First-principles data

Within B3LYP-D4/C-PCM with 12 explicit outer waters, aqueous [WO(H3SiO4)(OH)2(H2O)2] (octahedral, doublet, ligand bound by 1 O, protonated at O ×3; ligand, in any protonation state: silicate) is found to have an average W–O(ligand) bond length of 2.006 Å, a W–oxo bond length (avg.) of 1.730 Å, an average W–OH bond length of 1.974 Å, an average W–O distance to the coordinated water molecules of 2.260 Å, a no. of H-bonds donated to outer H₂O of 6 and a number of H-bonds accepted from outer-shell waters of 5.